DFT results

## zircon (ZrSiO4), defect pair of a silicon vacancy and a phosphorus-for-silicon substitution, charge -3, atom: P with 4 O at 1.53 to 1.55 Å, part of the defect
HSE06 ΔSCF on r²SCAN geometries results
remark: such values missed their lab check, which had only other elements
P 2p binding energy minus that of phosphorus substituting for silicon in charge state +1: -1.05 eV

## zinc-blende InP (F-43m), Ta on In's site, charge +2, atom: P with 1 Ta at 2.40 Å and 3 In at 2.65 Å, 2.4 Å from the defect
r²SCAN ΔSCF results
remark: such values missed their lab check, which had only other elements; one k-point can split like atoms by about 0.3 eV
P 2p binding energy shift with respect to the pristine bulk: 0.67 eV
initial-state contribution to the P 2p core-level shift relative to the perfect crystal: 0.63 eV
final-state contribution to the P 2p core-level shift relative to the perfect crystal: 0.04 eV

## zinc-blende GaP (F-43m), vacancy of Ga next to interstitial H, charge -2, atom: P with 3 Ga at 2.31 to 2.32 Å, 2.2 Å from the defect
r²SCAN ΔSCF results
remark: such values missed their lab check, which had only other elements; one k-point can split like atoms by about 0.3 eV
P 2p binding energy shift with respect to the pristine bulk: -1.38 eV
initial-state contribution to the P 2p core-level shift relative to the perfect crystal: -1.39 eV
final-state contribution to the P 2p core-level shift relative to the perfect crystal: 0.01 eV